Calculated properties

With HSE06, we obtain for Sc2O2Se (P-3m1) a calculated least direct gap of 2.92 eV.
Calculations on ZrAlNa3Br10 (R3m) with HSE06 yield a calculated least direct gap of 4.02 eV.
With HSE06, we obtain for PbRaBr4 (R-3m) a calculated least direct gap of 4.71 eV.
Calculations on ScHS (P-6m2) with HSEsol yield a calculated least direct gap of 1.56 eV, a density of 3.59 g/cm³ and an energy above competing phases of -91 meV/atom.
Calculations on FeBrF (P2_1/c) with r2SCAN+rVV10 yield a calculated least direct gap of 0.93 eV.
With HSE06, we obtain for rock-salt CsCl (Fm-3m) a calculated least direct gap of 6.31 eV. Measurements on CsCl (Pm-3m) find a band gap of 8.3 eV.
With HSE06, we obtain for Pt2TlS3 (R-3m) a calculated least direct gap of 1.53 eV.
With r2SCAN, we obtain for CrOsP (Pnma) a calculated least direct gap of 0.40 eV.
With HSE06, we obtain for BiAgTe2 (R-3m) a calculated least direct gap of 1.42 eV, a density of 8.06 g/cm³ and an energy above competing phases of 21 meV/atom. When BiAgTe2 (phase not stated) is measured, the density is 8.14 g/cm³ (X-ray density). When BiAgTe2 (rocksalt (B1), Fm-3m) is measured, the band gap is 0.3 eV.
Calculations on SnCdCs2Te4 (I-42m) with HSE06 yield a calculated least direct gap of 2.11 eV.
Calculations on Tl3CdCl5 (I4/mcm) with PBE yield a calculated least direct gap of 2.92 eV.
Calculations on AlFeMnO4 (Imma) with r2SCAN+U yield a calculated least direct gap of 0.30 eV.
Calculations on AuTlSe (Pmma) with HSE06 yield a calculated least direct gap of 0.96 eV.
With HSE06, we obtain for CsH7 (P2_13) a calculated least direct gap of 4.36 eV.
Calculations on HgPtF6 (R-3m) with HSE06 yield a calculated least direct gap of 3.88 eV, a density of 6.19 g/cm³ and an energy above competing phases of 76 meV/atom. Experimentally, HgPtF6 (LiSbF6 type, R-3) has a density of 7.55 g/cm³ (powder).
Calculations on Dy2YO4I (Cmcm) with PBE (remark: 4f levels left out) yield a calculated least direct gap of 4.37 eV.